Simulation summary

| Crystal | System | Functional | Remark | Ru 3d5/2 chemical shift referenced to the substrate's own Ru 3d5/2 line [eV] |
|---|---|---|---|---|
| bare RuAl (110) substrate | surface Ru atom (bonded to 6 Al and 4 Ru, and to F of the adsorbate; level with the adsorbate-free surface's top heavy atom) beside intact adsorbed MoF6, coverage 1.00 per nm² | RPBE ΔSCF on r²SCAN+rVV10 geometries | its lab check passed, but had no case like this; partly dissociated, with a bond stretched by over 18%; at best metastable, as a reacted form is lower | -0.05 |